Computed values

Compound	Space group	System	Theory	Remark	Computed Eg [eV]
ordered GaP0.8Sb0.2	No. 119	-	LC-ωPBE	-	5.79
Al3B2As5	R3m	on the lattice of Al3B2P5	PBE0+SOC	-	1.69
AcCuF6	No. 12	under 10 GPa	HSE06	-	4.04
Li3AgCl4	No. 121	-	HISS	-	5.88
ordered CdS0.2Te0.8	No. 160	-	rVV10	doubtful: the gap is so narrow that the bands may be crossed or inverted	0.09
Rb2NaInI4	No. 10	-	HSE06	-	3.50
CuHg2GaSe4	No. 121	-	r²SCANh	-	0.45
Mn3Co	No. 194	-	PBEsol+DMFT	-	0.00